Calculated properties

- amorphous Ga-Zn-O with Ga:Zn = 1:5, Zn atom (bonded to 4 O; 2.97 Å from the defect) at interstitial H (charge -1; as H on metal; nearest metals Zn at 1.6 Å, Zn at 1.7 Å, Zn at 2.7 Å, Zn at 2.9 Å and Zn at 3.0 Å): r²SCAN (remark: not checked against measurements; a learned potential made the glass; usually not the lowest form at this charge; includes a lasting rearrangement of the glass; without the cell's charged background, about 0.2 eV higher per unit of positive charge; with the core hole its sign may differ) initial-state Zn 1s core-level shift (CLS) from the mean Zn binding energy in the defect-free film -0.15 eV, Zn 1s binding energy shift in the initial-state approximation, relative to the same atom without the defect 0.03 eV
- amorphous In-Ga-O with In:Ga = 1:2, O atom (bonded to 1 In and 3 Ga at 1.87 to 2.31 Å), undefected host, quenched structure no. 3: LAK on r2SCAN geometries (remark: such values missed their lab check; a learned potential made the glass) NQCC C_Q for ¹⁷O -3.04 MHz
- the first transition state in the aqueous cleavage of the Si-O bond of Si(CH2CH2CF3)(OH)2-OSiH3 (a cluster model of a low-k film or a silane's monolayer) by water (helped by H3PO4), 3 further explicit waters, etchant at 1 mol/L, associative path; at this point: Si-O forms: ωB97M-V/SMD//B3LYP-D4 Wiberg bond index of the Si–O bond to the leaving group 0.61, IAO partial charge of the central Si 1.78 e, q<sub>IAO</sub>(leaving O) -1.00 e, Si-O Wiberg bond order (forming bond) 0.21
- clean Mo(110) surface after addition of 1.2 F/nm², recoil ejection of MoF from the surface, kick along the outward normal to the group MoF as a whole with ligands that it shared with its neighbours, which has 10 Mo-Mo and 2 F-Mo bonds to the surface and whose Mo lies 1.48 Å below the highest atom, 0.84 nm² cell at 0 K: r²SCAN (remark: this method missed its lab check on differences between elements' cohesive energies) neutral MoF removal energy at frozen geometry 8.64 eV
- interstitial H in a non-crystalline In-W-Zn mixed oxide (In:W:Zn = 3:1:2 by moles of metal), E<sub>F</sub> = E<sub>CBM</sub>, μ = ½E(H<sub>2</sub>): HSE06 (remark: a learned potential made the glass; not checked against measurements; single trapped electrons weren't searched, and may be lower in hybrids) standard deviation among samples of the formation energy at the energetically most favorable site, charge +1 0.19 eV, sample-to-sample standard deviation of the defect formation energy at the lowest-energy site (q = -1, only hydride configurations counted at q = -1) 0.18 eV
- bare rutile SnO2(110), ordered monolayer of the phosphonic acid C6H7O3P (R-PO(OH)2 → RPO3H* + H*, R = phenyl, H* on a surface anion), 2.33 molecules per nm², 1 per cell: rev-vdW-DF2 (remark: this kind of calculation missed its lab check; sensitive to the slab's thickness; such changes were mostly too negative; protons moved, so the layer isn't quite the equation's product) change in work function after coating, taken as the vacuum-level step with band bending neglected -1.41 eV
- aqueous cleavage of the Ge-Si bond of Ge(OH)-Si at a corner of a ten-atom cage cut from silicon and capped with H, as on a (111) face, with Si elsewhere (a cluster model of SiGe) by HF, direct mechanism with no adduct intermediate, 3 additional explicit waters, etchant concentration 1 mol/L: PBE0-D3(BJ)/SMD//B3LYP-D4 (remark: this method missed its lab check; the change with temperature is unreliable; ωB97M-V's barriers for Ge and SiGe are far above those from measured etch rates) log10(k<sub>Eyring</sub>/s⁻¹) per bond at 80 °C with 1 mol/L etchant -11.4
- low-density non-crystalline InGaZnO<sub>4</sub> (mass density 4.75 g/cm³), O atom (neighbours Zn at 1.98 Å (which has 4 O), Zn at 1.99 Å (4 O), Zn at 2.02 Å (4 O), In at 2.07 Å (5 O)), quenched sample no. 5, free of defects, convolved with a 1 eV broadening function, energies calibrated on the observed peak of ZnO: r2SCAN with half a core hole (remark: such values missed their lab check; a learned potential made the glass) X-ray absorption onset E<sub>onset</sub> at the O K edge (0.25 Mb criterion) 532.13 eV, center of mass of the O K-edge XAS spectrum between 528 and 548 eV 538.80 eV, location of the 1st of 2 maxima in the O K-edge absorption cross-section 534.7 eV, position of the 2nd of 2 oxygen K-edge absorption peaks 541.5 eV
- aq. H<sub>2</sub>O<sub>2</sub> oxidation of Al(OH)<sub>2</sub>(H<sub>2</sub>O)-AsH<sub>2</sub> (Al-As bond, AlAs cluster model), multistep oxidation in 1 M etchant with 3 extra explicit solvent waters: r2SCAN-D4/SMD//B3LYP-D4 (remark: this method missed its lab check; includes the metal's uptake of water; the metal may hold too few waters) free energy of the pre-reaction complex with respect to the isolated reactants at 25 °C -18.7 kJ/mol, activation free energy from the separated reactants to the first transition state (Al–O bond formation) at 25 °C 2.4 kJ/mol, relative Gibbs energy of intermediate 1 (bond intact, new group other than H2O on the metal center, 25 °C, separated reactants = 0) -6.3 kJ/mol, TS2 free energy vs. free reactants (2 H transfers, 25 °C) 3.2 kJ/mol, ΔG of the second intermediate vs. separated reactants (bond intact, new ligand other than H2O on the metal, 25 °C) -17.1 kJ/mol, relative Gibbs free energy G<sub>rel</sub> of TS3 versus separated reactants, As-O formation, Al-As and O-O bond breaking and H transfer, 25 °C -5.0 kJ/mol
- a bilayer of α-In2Se3-type In2Te3 (fourfold side down) in AbBcA CaAbC stacking, sites lettered from the bottom, anions in capitals: rev-vdW-DF2 (remark: not checked against measurements; rough, as the gap is nearly or fully closed; a layer's own planes slip at some shifts, so it may keep its form only by symmetry) vacuum-aligned VBM (upper-side vacuum) -5.637 eV, vacuum-aligned CBM (top-side vacuum reference) -5.607 eV
- am-SiO<sub>2</sub> with a surface OH concentration of 4.1 per nm², C atom (in C6H18N3Sn; bonded to 3 H and N; one of 6 alike) of the adsorbed product of the step O-H* + Sn(NMe2)4 → O-Sn(NMe2)3* + HNMe2, surface concentration Γ = 0.69 nm⁻²: r2SCAN+rVV10 (remark: one small patch, and a learned potential made the glass; the surface is metastable, as it has a lower form; the product may have lower forms) min. C-H bond distance 1.09 Å, C-H bond length (max) 1.10 Å, internuclear distance of the carbon-nitrogen bond 1.46 Å, height relative to the topmost heavy atom of the surface before adsorption 2.5 Å
- H_fcc/Ru(0001) at θ_H = 1, C atom (bonded to 2 H and 2 C; one of 2 alike) of intact adsorbed BuNH2, surface concentration Γ = 0.99 nm⁻²: RPBE ΔSCF on r2SCAN+rVV10 geometries (remark: not checked against measurements; the hole is probably overscreened in this small cell) core-level C 1s binding-energy shift (relative to C bonded to 2 H and 2 C in gaseous BuNH2, a mean over 2 such atoms, after adding the adsorbate-free surface's work function) -0.72 eV
- aqueous wet-etch step cleaving the Ta-N bond of TaO(OH)<sub>2</sub>-NHTaO(OH)<sub>2</sub> with HO<sub>2</sub>⁻ as an intact O-O-bonded species, TaO(OH)<sub>2</sub>-NHTaO(OH)<sub>2</sub> representing the oxidised surface of Ta nitride, 3 additional explicit water molecules, 1 M etchant, pathway in which the metal first binds the incoming group: r2SCAN-D4/SMD//B3LYP-D4 (remark: this method missed its lab check; the metal has fewer neighbors than in many solids, so may react far more easily than its film; the metal may hold too few waters; ωB97M-V's barriers on metals are below measured ones; forms with a further bridge, which can be much lower, were left out) effective activation Gibbs energy at 25 °C (maximum rise above the lowest preceding minimum, reactants included) 60.1 kJ/mol, log10(k<sub>Eyring</sub>/s⁻¹) per bond at 25 °C with 1 mol/L etchant 2.3
- SiC [P63mc], interstitial He at the quadruple Shockley stacking fault (4,4) on (0001), 4H polytype, Zhdanov numbers counted towards the Si face, charge 0: HSE06 on r2SCAN geometries (VASP) (remark: not checked against measurements) E<sub>seg</sub> to the most favorable site near the fault center (negative = binding) -0.004 eV
- GaAs (F-43m) with 6.25% of the Ga atoms replaced by Pb (1.4×10²¹ cm⁻³), neutral dopants in a periodic supercell, undoped r2SCAN lattice parameters, without SOC: r²SCAN (remark: not checked against measurements; its carriers are neither clearly free nor bound) host-core-aligned shift of the valence band maximum (VBM) with doping -0.004 eV, valence-band-edge spectral weight after doping 96 %, VBM weight on Pb 2.3 %, VBM spin splitting (minority − majority) 0.023 eV
- vapor-phase ligand metathesis of Al(CH<sub>3</sub>)<sub>2</sub>Cl with BBr<sub>3</sub> giving Al(CH<sub>3</sub>)BrCl and BBr<sub>2</sub>CH<sub>3</sub>: ωB97M-V//ωB97X-D3(BJ) (remark: not checked against measurements) enthalpy of activation at 298 K (singlet pathway, from separated reactants) 9.7 kJ/mol
- parallel bilayer of H-WTe2 on HfS2 sliding from AbC AbA to AbC BcB stacking, stacking order: bottom → top, anions: uppercase, in-plane lattices: strained to match: LDA (remark: not checked against measurements; rough, as the gap is nearly or fully closed) change in the electrostatic potential step (top vacuum minus bottom vacuum) -47.8 mV, switchable 2D polarization (half the absolute change in out-of-plane dipole moment per unit area) 0.212 pC/m, sliding barrier (out of AbC AbA stacking) 27.54 meV per unit cell, sliding barrier per area (out of AbC AbA stacking) 2.572 meV/Å², sliding barrier (out of AbC BcB stacking) 10.57 meV per unit cell, peak interlayer shear stress (out of AbC AbA stacking) 590 MPa
- Si solute at the Σ5 (210)[001] STGB in bcc W, segregant areal density 1.11 nm^-2: RPBE (remark: the same calculation in r2SCAN missed its lab check) segregation energy at the most stable site, relative to the most stable site in bulk W (negative = bound) -2.14 eV
- ZnSe, substitutional nitrogen on the selenium site, charge -1, atom: Se with 4 Zn at 2.44 to 2.55 Å, 3.9 Å from the defect: r2SCAN ΔSCF (remark: such values missed their lab check, which had only other elements) Se 3d core-level shift relative to the perfect crystal -0.42 eV, initial-state contribution to the Se 3d core-level shift relative to the perfect crystal -0.40 eV, screening contribution to the Se 3d binding-energy shift with respect to the pristine crystal -0.02 eV
- bare β-Si3N4(0001), Cl atom (in Cl4Si2; bonded to Si, and to Si of the surface; Cl-Si 2.41 Å, Cl-surface Si 2.15 Å; one of 2 alike) of reacted Si2Cl6 (split into Cl4Si2 (on N and Si) and 2 × Cl (on Si)), coverage 0.67 per nm²: HSE06 ΔSCF on r2SCAN+rVV10 geometries (remark: not checked against measurements; the surface is metastable, as it has a lower form; other products may be lower) ΔBE(Cl 2p3/2) vs. Cl bonded to Si in Si<sub>2</sub>Cl<sub>6</sub>(g) -0.92 eV
- gaseous GeMeF, name: fluoro(methyl)germanium: binary-encounter-Bethe (BEB) theory on Hartree-Fock orbitals with an ωB97M-V threshold (remark: this method missed its lab check) peak electron-impact total ionization cross section (TICS) 7.06 Å²
- BN [F-43m, no. 216], cleavage fracture on (100) planes, split across an interplanar gap of 0.90 Å, exposing boron on one face and nitrogen on the opposite face: r²SCAN energy per unit area to pull the two half-crystals rigidly apart by 0.15 Å 0.684 J/m^2, energy per unit area to pull the two half-crystals rigidly apart by 0.3 Å 2.458 J/m^2, energy per unit area to pull the two half-crystals rigidly apart by 0.45 Å 4.915 J/m^2, energy per unit area to pull the two half-crystals rigidly apart by 0.55 Å 6.752 J/m^2, energy per unit area to pull the two half-crystals rigidly apart by 0.6 Å 7.690 J/m^2, energy per unit area to pull the two half-crystals rigidly apart by 0.8 Å 10.944 J/m^2
- wurtzite-type Al<sub>0.75</sub>Sc<sub>0.25</sub>N containing 2.08 at.% substitutional phosphorus on an anion basis, zero stress, single Al<sub>36</sub>Sc<sub>12</sub>PN<sub>47</sub> SQS, lowest-energy unconstrained switching path found, 48 f.u. reversed: HSE06 on r2SCAN+rVV10 geometries (remark: not checked against measurements) activation barrier for ferroelectric switching 64.5 meV per formula unit
- monoclinic ZrO<sub>2</sub> [P2<sub>1</sub>/c, no. 14], substitutional carbon on the oxygen site complexed with substitutional hafnium on the zirconium site, charge -1, spin 1/2, on the O site with 4 Zr at a mean 2.21 Å, about C1 symmetry, nucleus: Zr with 6 O at 2.06 to 2.33 Å and 1 C at 2.19 Å, 2.19 Å from the atom with the most spin: HSE06 (remark: this charge is never the stable one; the isotropic part is numerically unsure by about 3 MHz; the isotropic part lacks core polarization) ⁹¹Zr isotropic hyperfine coupling constant -36.2 MHz